First-principles data

At the TASK level, an O vacancy near the interface of SiO2 on polar 4H-SiC surfaces (5.3 Å deep in a-SiO2 on C-face 4H-SiC (000-1), interface 2, 2 Si neighbours) (remark: one site in one model; a metastable level in HSE06; the same calculation in HSE06 missed its lab check) shows a transition level above valence band of 4H-SiC (+2/+1) of 0.72 eV.